Compound  Space group  System  Theory  Remark  Electron affinity (EA) [eV]
clinopyroxene MgGeO3(0 0 1) surface  C2/c  film thickness 7.6 Å  HSE06@PBE  -  4.26
wurtzite CuCl  P63mc  (10-10) surface, 13.2 Å film  HSEsol  -  4.05
GeS  -  two-dimensional crystal  r2SCAN  -  3.30
K2S3(1 0 0) surface  Cmc21  film thickness 3.7 Å  PBE  -  3.01
SnSb2Te4  R-3m  two-dimensional crystal, 2L  LAK  -  4.03
wurtzite AlP(10-10) surface  P63mc  film thickness 16.7 Å  PBEsol  -  3.97
NaPF6  Fm-3m  (001) surface, 7.8 Å film  PBE+D3(BJ)  -  2.34
CrSiTe3  R-3  two-dimensional crystal, 1 layer thick  r2SCAN+rVV10  doubtful: the k-points may have missed a band edge, or a crossing of bands  4.32
RbGdS2  R-3m  (11-20) surface, 4.1 Å film  PBEsol  -  2.84
GeSiO4(1 0 0) surface  Cmmm  film thickness 12.3 Å  WC  -  5.23
scheelite CaWO4(0 0 1) surface  -  film thickness 11.5 Å  HSE06@PBE  -  3.05
MgCdSSe(11-20) surface  P3m1  film thickness 10.4 Å  r2SCAN  -  3.69